Calculated properties

| Crystal | Symmetry | Case | Functional | Remark | Result |
|---|---|---|---|---|---|
| outward transport of nitrogen atoms at the IrSi (011) facet terminated by silicon | - | axes b < a < c, weakest-bound atom of a 5.1 N atoms/nm² adlayer (4 per cell), rest left on the surface, from its most stable site within 2.15 Å below the surface to its most stable surface site | rev-vdW-DF2 | not checked against measurements; the layer reconstructs the surface, and other reconstructions may be lower; a whole plane shifted sideways, so it may depend on the slab's size; metastable, as a structure with another adatom moved lies lower; the saddle leads to a state with another adatom moved | overall barrier height excluding zero-point energy 1.35 eV; ZPE correction to the activation energy -0.04 eV; frequency prefactor evaluated at 300 °C 9.3e+12 s⁻¹ |
| H-passivated Si(110) (one H per top Si atom) in which 7.2 H/nm² have been swapped for I | - | 1.25 nm² supercell | HSE06//r2SCAN+rVV10 | a rebuilt layer, which a real surface needn't reach; r2SCAN+rVV10 missed its lab check on level shifts | change in the vacuum level from the unmodified surface, with potentials aligned deep in the slab 0.58 eV |
| GaN(10-10) whose top Ga and N atoms carry one NH2 and one H respectively, after adsorbing 8.1 HCl per nm² | - | removal of one surface atom as NH3(g), 0.99 nm² supercell | r2SCAN+rVV10 | not checked against measurements; an upper bound | E_rem, lowest value among the sites found, any ligands sourced from the surface 0.71 eV |
| O + Ti(CH3)Cl3 → OH + Ti(CH2)Cl3 (abstraction, gas phase) | - | - | transition-state theory with Eckart tunneling on ωB97M-V//ωB97X-D3(BJ) | not checked against measurements; a lower saddle may exist | common logarithm of the limiting high-pressure reaction probability per collision at 100 °C -5.5; common logarithm of the limiting high-pressure reaction probability per collision at 200 °C -5.0; common logarithm of the limiting high-pressure reaction probability per collision at 300 °C -4.7; common logarithm of the limiting high-pressure reaction probability per collision at 400 °C -4.4 |
| initially bare W(110), after adding 7.1 Cl per nm² | - | one impact of a neutral 25 eV Ar atom, incident along the normal, on a line that passes 1.48 Å from Cl 1.9 Å above the top and 0.57 Å from W at the top, slab at 0 K | r2SCAN molecular dynamics | not checked against measurements; one trajectory, not a mean | number of ruptured slab bonds left unhealed between the remaining atoms after relaxation 8; new-bond count of the slab between retained atoms, after relaxing 7 |
| wurtzite ZnS alloyed with Ca at 16.7% of the cation sites | - | fully relaxed Zn40Ca8S48 supercell, one special quasi-random structure | GGA-PBEsol | the same calculation in HSE06 missed its lab check | computed band-gap energy (counting any defect levels) 2.20 eV |
| bare bixbyite Y2O3(111) | - | recoil ejection of O from the surface, 11.09 eV primary knock-on atom O, 1.36 Å deeper than the outermost atom, 4 O–Y bonds to the slab, directed along the normal toward vacuum, 1.94 nm² cell, 0 K, one simulation | r2SCAN molecular dynamics | - | E_⊥(O) at t = 42.55 fs 2.46 eV; E_⊥(O) at t = 52.71 fs 1.95 eV; E_⊥(O) at t = 63.98 fs 1.59 eV; E_⊥(O) at t = 74.17 fs 1.38 eV |
| amorphous oxide with a metal composition of In:Ga:Zn = 1:2:1 | - | O atom (bonded to 1 In, 1 Ga and 1 Zn; 3.72 Å from the defect) at interstitial H (charge +1; as a hydroxyl; nearest metals Ga at 2.4 Å, Ga at 2.5 Å, Zn at 2.9 Å, In at 3.1 Å and Ga at 3.2 Å) | r²SCAN | not checked against measurements; a learned potential made the glass; without the cell's charged background, about 0.2 eV higher per unit of positive charge; with the core hole its sign may differ | O 1s BE shift (initial state only) vs. mean O BE of the defect-free film -0.07 eV; initial-state ΔBE(O 1s) vs. the same atom without the defect -0.28 eV |
| amorphous In-Ga-Zn oxide (In:Ga:Zn = 2:3:1) | - | Ga atom (bonded to 4 O; to 5 O without the defect; 2.77 Å from the defect) at interstitial H (charge -1; as a hydroxyl; nearest metals In at 2.6 Å, Ga at 2.6 Å, In at 2.7 Å, Ga at 2.8 Å and In at 2.8 Å) | r²SCAN | not checked against measurements; a learned potential made the glass; metals trap two of the electrons, and in HSE06 such forms are almost never as stable as charge +1; includes a lasting rearrangement of the glass; without the cell's charged background, about 0.2 eV higher per unit of positive charge; with the core hole its sign may differ | Ga 1s BE shift (initial state only) vs. mean Ga BE of the defect-free film 0.01 eV; initial-state ΔBE(Ga 1s) vs. the same atom without the defect 0.09 eV |
| MFM capacitor at V = 0 (film: Pca21 ZrO2 (001), both electrodes: ZrB2 (0001) with Zr termination) | - | 8 cation planes thick, AlB2-type ZrB2 strained to fit the film, abrupt single-domain model, polarization counted from cubic fluorite, at the interface that the polarization points toward | r2SCAN+rVV10 | not checked against measurements; the film became distorted at an interface; the film reconstructed here | d_int (last cation plane of the film to first plane of the electrode) 2.89 angstrom; buckling of the first electrode layer 0.13 angstrom; total Bader charge in the interface-side half of the electrode slab 5.48 e/nm²; mean QTAIM charge of the outermost O atoms in the film -1.41 e; furthest extent of the film's oxygen beyond its last cation layer towards the electrode 1.58 angstrom |
| reaction Mo((CH3)3CN)2(N(CH3)2)2(g) + 2 SiH4(g) → MoSi2(s) + (CH3)3CNH2(g) + CH3C(CH2)CH3(g) + 2 CH3NCH2(g) + 9/2 H2(g) + 1/2 N2(g) | - | - | rev-vdW-DF2 | this method missed its lab check, putting depositions too far uphill | reaction energy (electronic) 0.62 eV; thermodynamic driving force as ΔG of reaction at 200 °C, each gas at 1 bar -3.64 eV; thermodynamic driving force as ΔG of reaction at 300 °C, each gas at 1 bar -4.43 eV; thermodynamic driving force as ΔG of reaction at 400 °C, each gas at 1 bar -5.23 eV |
| Re | P6_3/mmc, #194 | cleavage fracture on (10-10) planes, cut across the 1.59 Å interlayer gap | RPBE on rescaled r2SCAN geometries | not checked against measurements; in r2SCAN the structure is unstable, or nearly so, even before it's strained | relaxed W_sep (1×1 cell, total for the two surfaces) 5.48 J m⁻²; unrelaxed work of separation (both surfaces combined) 5.73 J m⁻²; peak cohesive stress in unrelaxed cleavage, approximated by the stress at r2SCAN's peak-stress opening 38.5 GPa |
| pristine copper (111) substrate | - | C atom (bonded to 2 H, C and P) of intact adsorbed BuPO3H2, adsorbed at an areal density of 0.67/nm² | r2SCAN ΔSCF on r2SCAN+rVV10 geometries | not checked against measurements | core-level C 1s binding-energy shift (relative to C bonded to 2 H, C and P in gaseous BuPO3H2, after adding the adsorbate-free surface's work function) -0.88 eV; initial-state part of the C 1s shift (relative to C bonded to 2 H, C and P in gaseous BuPO3H2, after adding the adsorbate-free surface's work function) 0.94 eV; final-state (screening) part of the C 1s shift (relative to C bonded to 2 H, C and P in gaseous BuPO3H2, after adding the adsorbate-free surface's work function) -1.82 eV |
| Cl diffusion along the Rh Σ5(001) twist GB (fcc) | - | - | r²SCAN | this method missed its lab check; may depend on the cell's width | ΔE_seg (reference: most stable solute site in bulk Rh, negative = segregation favored) -1.52 eV |
| monoclinic HfO2 | P21/c | La on Hf's site next to W on Hf's site, charge -1, spin 1, about C1 symmetry, nucleus: Hf with 7 O at 2.04 to 2.24 Å, 3.38 Å from the atom with the most spin | DD-PBE0 on HSE06 geometries | hardly checked against measurements for such a metal; the isotropic part lacks core polarization | ¹⁷⁷Hf Fermi contact hyperfine interaction 8.85 MHz; dipolar ¹⁷⁷Hf hyperfine coupling constant T (A∥ = a_iso + 2T) 0.28 MHz |
| reaction Si2H6* → 2 SiH3* on Si-terminated C54-TiSi2(111) precovered with 15.4 F per nm² | - | supercell area of 1.36 nm² | harmonic transition-state theory on optB88-vdW//rev-vdW-DF2 | the same calculation in rev-vdW-DF2 missed its lab check on clean surfaces' barriers; the surface itself rearranges; the layer rearranges into a lower form than its reference; it may split as it lands; the layer has a lower arrangement that the search missed; counts from the reactant's rearranged layer; the top may be too high, as its layer is in a higher form than the reactant's; may include a further rebuilding of the surface; only an estimate, as no saddle converged | log₁₀ of the forward rate constant k_f (s⁻¹) at 200 °C -19.0; log₁₀ of the forward rate constant k_f (s⁻¹) at 300 °C -13.4; log₁₀ of the forward rate constant k_f (s⁻¹) at 400 °C -9.4 |
| MFM capacitor at V = 0 (film: Pca21 Hf0.5Zr0.5O2 (001), both electrodes: RuO2 (100) with O termination) | - | 8 cation planes thick, ordered alloy, rutile RuO2 strained to fit the film, abrupt single-domain model, polarization counted from cubic fluorite, with 1/2 O added for each outermost cation at its top interface, polarized away from the top interface, at the interface that the polarization points toward | r2SCAN+rVV10 | not checked against measurements; the film became distorted at an interface; the film reconstructed here | 2D density of O(film)···Ru(electrode) close contacts 7.6 per nm²; closest O(film)···Ru(electrode) contact 1.84 angstrom; average O(film)–Ru(electrode) contact distance 2.00 angstrom; 2D density of Hf(film)···O(electrode) close contacts 5.0 per nm²; closest Hf(film)···O(electrode) contact 2.03 angstrom; average Hf(film)–O(electrode) contact distance 2.11 angstrom |
| reaction MoO2(acac)2* → MoO2(CH3C(O)CHC(CH2)O)(acac)* + H* on Mo(321) precovered with 5.4 CH3 per nm² | - | 1.67 nm² cell, acac: acetylacetonate | rev-vdW-DF2 | this method missed its lab check on clean surfaces' barriers; a stray imaginary mode, so a lower structure may lie near; the layer rearranges into a higher form than its reference, and a lower one may exist; the search may have missed a lower arrangement of the layer; the clean surface was searched harder than the layer; it binds differently on the clean surface | transition-state destabilisation relative to the clean surface, both energies referenced to the gas (positive = less stable) 2.39 eV |
| pristine (111) facet of Al | - | ordered monolayer of the thiol C12H26S (R-SH → RS* + ½ H2, R = dodecyl), packing density 4.84 molecules/nm², 1 per supercell | BEEF-vdW on rev-vdW-DF2 geometries | not checked against measurements; a thicker slab binds a little more weakly | average reaction energy per adsorbate (uncoated surface and gas as reference, negative = favourable) -1.60 eV |
| elementary step Si3H8* → SiH3SiHSiH3* + H* on the Si termination of Mo3Si(110) at 14.8 nm⁻² F precoverage | - | supercell area of 1.35 nm² | harmonic transition-state theory on RPBE//rev-vdW-DF2 | the surface itself rearranges; the layer rearranges into a lower form than its reference; it may split as it lands; counts from the reactant's rearranged layer; may include a further rebuilding of the surface; the reactant is unbound in this method, so this means little | log₁₀ of the forward rate constant k_f (s⁻¹) at 200 °C -12.9; log₁₀ of the forward rate constant k_f (s⁻¹) at 300 °C -8.8; log₁₀ of the forward rate constant k_f (s⁻¹) at 400 °C -5.9 |
| amorphous In-Ga mixed oxide with a molar In-to-Ga ratio of 1:5 | - | O atom (neighbours Ga at 1.83 Å (which has 4 O), Ga at 1.84 Å (5 O), Ga at 2.02 Å (5 O)), no defects, quench #4, broadening = 1 eV, energy calibrated to expt. ZnO peak | r2SCAN with a full core hole | such values missed their lab check; a learned potential made the glass | O K-edge absorption onset at a cross section of 0.25 Mb 532.26 eV; O K-edge XAS centroid (528–548 eV) 538.99 eV; position of the 1st of 3 absorption peaks at the O K edge 533.9 eV; energy position of oxygen K-edge XANES peak 2 of 3 539.3 eV; hν at O K-edge XAS peak 3 of 3 544.8 eV |
| ordered Hf0.5Zr0.5O2 | P2_1, #4 | substitutional Pd on the Hf site (PdHf), alloy with an ordered atomic arrangement | HSE | less sure for a partly filled d or f shell; a charge may not be stable; the carriers may be the host's own; the host's gap may be too narrow | E(2+/+) - E_VBM 0.69 eV; E_CBM - E(2+/+) 5.04 eV |
| gas-phase reaction Ta(NH2)2Br3 + NH3 → Ta(NH2)3Br2 + HBr | - | - | ωB97M-V//ωB97X-D3(BJ) | this method missed its lab check on activation energies; the saddle lies below the separated products | ΔH‡ (298 K, singlet path, vs. separated reactants) 27.2 kJ/mol |
| amorphous-phase Ni5Al3 | - | melt-quenched, ferromagnetic initial moments | GGA-PBEsol | a learned potential made the glass | approximate nickel share of the summed partial densities of states at the Fermi energy 95 %; approximate aluminum share of the summed partial densities of states at the Fermi energy 5 % |